Calculated properties

Compound  Space group  Case  Theory  Remark  Result
bare TiN(100)  -  (1-ethyl-1,4-cyclohexadiene)(ethylbenzene)ruthenium adsorbed on a full inhibitor layer of pyridine (bound by pyridine → C5H4N* + ½ H2; 4.5 per nm²), less one molecule per cell,, 1.78 nm² cell  optB88-vdW//r²SCAN+rVV10  not checked against measurements; its electronic state is in doubt  molecular adsorption energy (negative if bound) -0.80 eV
sinoite (disilicon dinitride oxide)  -  vacancy on the O sublattice adjacent to interstitial H, in the q = -1 charge state  DFT-r2SCAN  such values missed their lab check  initial-state N 1s core-level binding energy shift relative to the pristine crystal for an atom 2.3 Å from the defect center -0.99 eV; initial-state N 1s core-level binding energy shift relative to the pristine crystal for an atom 2.5 Å from the defect center -0.96 eV; initial-state N 1s core-level binding energy shift relative to the pristine crystal for an atom 2.7 Å from the defect center -0.49 eV; initial-state N 1s core-level binding energy shift relative to the pristine crystal for an atom 2.8 Å from the defect center -0.53 eV; initial-state N 1s core-level binding energy shift relative to the pristine crystal for an atom 3.0 Å from the defect center -1.27 eV; initial-state N 1s core-level binding energy shift relative to the pristine crystal for an atom 3.2 Å from the defect center -0.64 eV
adsorbate-free monoclinic WO3(001) surface  -  ordered monolayer of the alcohol C4H10O (R-OH → RO* + H*, R = butyl, H* on a surface anion), grafting density 3.69 molecules/nm², 2 per simulation cell  r²SCAN+rVV10 on rev-vdW-DF2 geometries  not checked against measurements; protons moved, so the layer isn't quite the equation's product  ΔE_rxn per molecule (vs uncoated surface + gas, negative if favourable) -1.59 eV
Cu at the coincidence boundary between Ru (0001) and 3C-SiC (111) terminated by Si  -  Γ = 1/0.76 atoms/nm², 4:3 interface supercell, twisted by 30°, SiC lattice strained 1.4% and 1.4%  DFT-r2SCAN  this method missed its lab check; an idealized interface, with no sites tried inside the SiC  Rice-Wang change in cleavage work per impurity atom (negative when embrittling), impurity left on the Ru side of the cleaved interface -0.19 eV; areal change in interface separation energy caused by the solute, solute left on the Ru surface -0.04 J/m2
gas-phase dissociation GeMe(SiH3) → GeMe + SiH3  -  -  ωB97M-V//ωB97X-D3(BJ)  not checked against measurements  bond dissociation energy at 0 K 2.40 eV
bare α-Al2O3(0001)  -  surface Al atom (bonded to 3 O, and to Cl of the adsorbate; 0.2 Å above the adsorbate-free surface's top heavy atom; one of 2 alike) beside intact adsorbed SiH2Cl2, coverage 0.73 per nm²  r²SCAN on r²SCAN+rVV10 geometries  at best metastable, as a reacted form is lower  Q_Bader of Al (ground state) 2.45 e; final-state Bader charge of Al, including the core-hole charge 2.87 e
gaseous PCl2⁻  -  anion of: phosphorus dichloride  ωB97M-V//ωB97X-D3(BJ)  -  ground-state 2S + 1 value 1
Ge (germanium)  No. 227  [110] tensile deformation with full transverse and shear relaxation  DFT-r2SCAN  -  lowest phonon frequency at 17.5% tensile strain (small-supercell wavevectors, translational modes excluded, negative if imaginary) 1.95 THz
amorphous Si3N4 with 4.3 NH2 and 4.3 NH per nm²  -  reaction N-H* + Ge2H6 → N-GeH3* + GeH4, 1.16 nm² cell  ωB97M-V//r²SCAN+rVV10  not checked against measurements; its edge-sharing tetrahedra may be unusually reactive; one patch of a glass that a learned potential made; the slab has a lower form  ΔEr for forming the adsorbed products from the non-interacting reactants -0.34 eV; reaction energy including product desorption, relative to the separated reactants 0.03 eV; reaction energy for desorption of the gaseous product 0.38 eV
pristine tungsten (100) surface  -  one impact of a neutral 25 eV He atom, 0° off-normal, 0 K slab, initial line of flight 1.65 and 1.80 Å from two W atoms of the top layer, depth z positive into the slab from the outermost host atom  r²SCAN molecular dynamics  one trajectory, not a mean  rise in potential energy 12.5 fs into the simulation 21.67 eV; rise in potential energy 13.8 fs into the simulation 12.85 eV; rise in potential energy 21.7 fs into the simulation 6.96 eV; rise in potential energy 28.2 fs into the simulation 3.98 eV; rise in potential energy 32.4 fs into the simulation 1.28 eV; rise in potential energy 38.4 fs into the simulation 1.20 eV
neutral O atom interacting with a neutral Zn atom in vacuum  -  lowest electronic state found, classical scattering, repulsive part of the potential, vs. center-of-mass energy  scalar-relativistic MP2  not checked against measurements  momentum-transport cross section for collisions at 100 eV 2.24 Å²; momentum-transport cross section for collisions at 300 eV 1.27 Å²; momentum-transport cross section for collisions at 1000 eV 0.618 Å²; momentum-transport cross section for collisions at 3000 eV 0.279 Å²
I adlayer on the Si-terminated Mo5Si3(110) surface  -  1.01 nm² surface supercell  rev-vdW-DF2  -  Φ(θ = 7.0 nm⁻²) 4.91 eV; average net Bader charge on each adsorbate at 7.0 nm^-2 -0.31 e; Φ(θ = 8.0 nm⁻²) 4.89 eV; average net Bader charge on each adsorbate at 8.0 nm^-2 -0.30 e; Φ(θ = 9.0 nm⁻²) 5.22 eV; average net Bader charge on each adsorbate at 9.0 nm^-2 -0.26 e